Computed values

HF-induced splitting of In(OH)2(H2O)-AsH2 (InAs model cluster) at its In–As bond under aqueous conditions, 1 further explicit water, etchant at 1 mol/L, a path on which the metal first binds the new group; ωB97M-V/C-PCM//B3LYP-D4 (remark: this method missed its lab check; the change with temperature is unreliable; the metal has fewer neighbors than in many solids, so may react far more easily than its film; the metal may hold too few waters; ωB97M-V's barriers on metals are below measured ones); per-bond log10 TST rate (rate in s⁻¹) for 1 M etchant at T = 80 °C -4.2
Ge–O bond cleavage in Ge(OH)F2-OSiH3 (a cluster model of SiGe oxide) by HF and H3O⁺ in aqueous solution, 3 further explicit waters, etchant at 1 mol/L, its parts already together, associative path; LC-ωPBE-D3(BJ)/SMD//B3LYP-D4 (remark: this method missed its lab check; the change with temperature is unreliable); log₁₀(k_TST/s⁻¹) per bond (80 °C, [preassociated etchant] = 1 M) 5.9
aqueous-phase Si–O bond scission in the SiO2 cluster model Si(OSiH3)2(OH)-OH by HF in the presence of H3PO4, 3 further explicit waters, etchant at 1 mol/L, its parts already together, associative path; ωB97M-V/C-PCM//B3LYP-D4 (remark: this method missed its lab check; the change with temperature is unreliable); log₁₀(k_TST/s⁻¹) per bond (80 °C, [preassociated etchant] = 1 M) 1.0; log₁₀(k_TST/s⁻¹) per bond (160 °C, [preassociated etchant] = 1 M) 1.0
H2PO4⁻-mediated Hf–O bond scission in the HfO2 model cluster Hf(OH)3-OHf(OH)3 in water, 3 further explicit waters, etchant at 1 mol/L, a path on which the metal first binds the new group; PBE0-D3(BJ)/SMD//B3LYP-D4 (remark: this method missed its lab check; the change with temperature is unreliable; the metal has fewer neighbors than in many solids, so may react far more easily than its film; the metal may hold too few waters; ωB97M-V's barriers on metals are below measured ones; forms with a further bridge, which can be much lower, were left out); per-bond log10 TST rate (rate in s⁻¹) for 1 M etchant at T = 80 °C 7.3; per-bond log10 TST rate (rate in s⁻¹) for 1 M etchant at T = 160 °C 8.5
acid hydrolysis of the W–O bond in the WO3 cluster model WO2(OH)-OWO2OH by aqueous H3O⁺, 2 further explicit waters, etchant at 1 mol/L, hydrolysis; r²SCAN-D4/SMD//B3LYP-D4 (remark: this method missed its lab check; the change with temperature is unreliable; rough, as its top isn't a saddle; the metal has fewer neighbors than in many solids, so may react far more easily than its film; the metal may hold too few waters; ωB97M-V's barriers on metals are below measured ones; forms with a further bridge, which can be much lower, were left out); per-bond log10 TST rate (rate in s⁻¹) for 1 M etchant at T = 80 °C 8.2; per-bond log10 TST rate (rate in s⁻¹) for 1 M etchant at T = 160 °C 7.4
reaction of In(OH)2(H2O)-OSn(OH)3 with HF2⁻ in water breaking the In-O bond (cluster model of an In, Ga, Zn or Sn oxide such as IGZO or ITO), 3 further explicit waters, etchant at 1 mol/L, a path on which the metal first binds the new group; PBE0-D3(BJ)/SMD//B3LYP-D4 (remark: this method missed its lab check; the change with temperature is unreliable; the metal has fewer neighbors than in many solids, so may react far more easily than its film; the metal may hold too few waters; ωB97M-V's barriers on metals are below measured ones; forms with a further bridge, which can be much lower, were left out); per-bond log10 TST rate (rate in s⁻¹) for 1 M etchant at T = 80 °C 5.7
the aqueous cleavage of the Si-C bond of SiF3-CH2SiH3 (a cluster model of SiC or SiCO) by water (helped by NH3), 3 further explicit waters, etchant at 1 mol/L, associative path; r²SCAN-D4/SMD//B3LYP-D4 (remark: this method missed its lab check; the change with temperature is unreliable); per-bond log10 TST rate (rate in s⁻¹) for 1 M etchant at T = 80 °C -5.2
the aqueous cleavage of the Ge-Si bond of GeH-Si at a corner of a ten-atom cage cut from silicon and capped with H, as on a (111) face, with Si elsewhere (a cluster model of SiGe) by OH⁻, 3 further explicit waters, etchant at 1 mol/L, direct path with no adduct; ωB97M-V/C-PCM//B3LYP-D4 (remark: this method missed its lab check; ωB97M-V's barriers for Ge and SiGe are far above those from measured etch rates); per-bond log10 TST rate (rate in s⁻¹) for 1 M etchant at T = 25 °C -9.9
hydrolytic cleavage of the silicon–germanium bond of the SiGe model compound SiH2(GeH3)-GeH3 by H2O in an aqueous medium, 1 further explicit water, in pure water, direct path with no adduct; ωB97M-V/C-PCM//B3LYP-D4 (remark: this method missed its lab check; the change with temperature is unreliable; ωB97M-V's barriers for Ge and SiGe are far above those from measured etch rates); log₁₀(k_TST/s⁻¹) per bond (pure H₂O, 80 °C) -9.4; log₁₀(k_TST/s⁻¹) per bond (pure H₂O, 160 °C) -6.5
the aqueous cleavage of the Si-H bond of SiH(OH)2-H by F⁻, 3 further explicit waters, etchant at 1 mol/L, associative path; PBE0-D3(BJ)/SMD//B3LYP-D4 (remark: this method missed its lab check; the change with temperature is unreliable); per-bond log10 TST rate (rate in s⁻¹) for 1 M etchant at T = 80 °C 1.0
aqueous cleavage of the Ge-O bond of Ge(GeH3)(OH)2-OGeH3 (a cluster model of germanium's native oxide) by H2O2 (keeping its O-O bond), 3 further explicit waters, etchant at 1 mol/L, associative path; PBE0-D3(BJ)/SMD//B3LYP-D4 (remark: this method missed its lab check; the change with temperature is unreliable); per-bond log10 TST rate (rate in s⁻¹) for 1 M etchant at T = 80 °C -0.3
aqueous-phase Si–O bond cleavage by H2O in a Si(CH3)(OH)2-OSiH3 cluster model of low-k organosilicate glass, 4 further explicit waters, in pure water, associative path; ωB97M-V/C-PCM//B3LYP-D4 (remark: this method missed its lab check; the change with temperature is unreliable); log₁₀(k_TST/s⁻¹) per bond (pure H₂O, 80 °C) -4.7; log₁₀(k_TST/s⁻¹) per bond (pure H₂O, 160 °C) -3.5